r2SCAN+rVV10 predicts that Cr2Rh2N (R-3m) has a theoretical density of 9.45 g/cm3, an energy relative to competing phases of 130 meV/atom, a cohesive energy of 5.12 eV/atom and a density of states at the Fermi level of 0.69 per eV per atom.
r2SCAN+rVV10, without spin-orbit coupling, at 300 K gives Mg2Sn2As3P (C2) a m*_DOS,e of 0.11 m₀ and a m*_DOS,h of 0.68 m₀.
As measured, BiF3 (phase not stated) has a formation enthalpy of -211 kcal/mol, or -2.29 eV/atom (298 K). r2SCAN0 predicts that BiF3 (bismuth trifluoride) (P-3c1) has an E_form of -2.59 eV/atom.
DFT (r2SCAN) predicts that a LiY3Zn2(10-11) slab (P-3m1) has a surface energy per unit area of 1.13 J/m^2.
r2SCAN+rVV10 gives ScIn2S4 (Imma) an average volume per atom of 23.0 Å³ per atom.
r2SCAN+rVV10 gives CuCd24Be7Se32 (P-43m) an average volume per atom of 25.2 Å³ per atom.
hybrid DFT (HSE06) predicts that Ba15Zr4Ti12GeO48 (Cm) has a magnetic moment per atom of 0.00 μB/atom.
DFT (r2SCAN) gives Ca5Ni2Sb (I4/mcm) an average volume per atom of 27.0 Å³ per atom.